Simulation summary

| compound | space group | system | method | remark | result |
|---|---|---|---|---|---|
| K2OsBr6 | C2/m | - | r²SCAN+rVV10 | - | absolute value of eQV_zz/h at the osmium nucleus 722 MHz; highest-frequency Os NQR line 361 MHz |
| SrIrInSn | No. 160 | - | r2SCAN | - | absolute value of eQV_zz/h at the iridium nucleus 362 MHz; highest-frequency Ir NQR line 181 MHz |
| GdRuIrSi₂ | No. 119 | Mössbauer signal from 193Ir nuclei | r2SCAN | - | Ir Mössbauer ΔEQ 1.60 mm/s; EFG Vzz (Ir) 10.4 ×10²¹ V/m²; EFG asymmetry parameter η at the Ir site 0.00 |
| La2Co2GaC | Immm | - | r²SCAN+SOC | - | MAE/V 0.24 MJ/m³; magnetocrystalline energy 0.083 meV per magnetic atom |
| CaBr4 | P-1 | - | r²SCAN+rVV10 shifted to the HSE06 gap | - | calculated absorption onset relative to the band gap 0.22 eV |
| quadruple perovskite Cu₃Mn₄ThO₁₂ | - | - | r2SCAN | - | energy width of the spin-wave spectrum 132 meV; spin stiffness D 448 meV Å²; Aex 9.9 pJ/m |
| OsC₃O₃I₂ | No. 12 | Mössbauer signal from 189Os nuclei | r²SCAN+rVV10 | - | Os Mössbauer quadrupole coupling constant e²qQ -7.20 mm/s; EFG Vzz (Os) -10.1 ×10²¹ V/m²; EFG asymmetry parameter η at the Os site 0.31 |
| Ba₂CoZn₄ | No. 139 | - | r²SCAN+SOC | - | Co orbital moment for magnetization along [110] 0.068 μ_B; μ_orb of Co (spins ∥ c) 0.054 μ_B |
| Sr₃CaAu₂ | No. 12 | - | r2SCAN | - | Drude plasma frequency 2.33 eV; root-mean-square Fermi velocity 3.33 ×10⁵ m/s; ρ0λ product 32.8 ×10⁻¹⁶ Ω m²; ωp,min 2.02 eV; largest principal plasma frequency 2.48 eV; resistivity × MFP along the best axis 29.0 ×10⁻¹⁶ Ω m² |
| Fr₂ZrW₃O₁₂ | No. 5 | Nb atom occupying a W lattice site, 2b site (0, 0.48, 0.5), under growth conditions most favorable to the defect | r²SCAN with HSE06 band edges | - | formation energy at the VBM for charge state -1 2.84 eV |
| CaHfTi₂O₇ | No. 2 | Co atom occupying a Hf lattice site, most favourable growth environment for this defect, position 2i, (x, y, z) = (0.5, 0.76, 0.97) | r²SCAN with HSE06 band edges | further charges may be stable | defect formation enthalpy with the Fermi energy at midgap 1.42 eV |
| rhombohedral LAO | - | Hf atom occupying an Al lattice site adjacent to a Hf atom occupying an Al lattice site | HSE06 | the host may rearrange around Hf_Al–Hf_Al(-1); the host may rearrange around Hf_Al–Hf_Al(-2); at or just beyond a band edge in HSE06 | charge-state transition level (−1/−2) referenced to the VBM 5.49 eV; charge-state transition level (−1/−2) under the CBM -0.02 eV |
| B-tantala | No. 15 | Si atom occupying a Ta lattice site, at the chemical potential limit most favorable to the defect | r²SCAN with HSE06 band edges | - | formation energy at the VBM for charge state +3 -1.59 eV; formation energy at the VBM for charge state +2 0.67 eV |
| Heusler Rh₂HfAl | - | - | r2SCAN | elastically unstable | mass density 11.1 g/cm³ |
| Ba₂OTe | No. 129 | O-on-Te antisite defect, at the chemical potential limit most favorable to the defect | r²SCAN+rVV10 with HSE06 band edges | - | defect formation enthalpy with the Fermi energy at midgap 1.82 eV |
| InGa₃N₄ | No. 8 | - | r2SCAN | signs depend on the cell's orientation | second-harmonic generation coefficient d33 -1.16 pm/V; second-harmonic generation coefficient d13 -0.06 pm/V |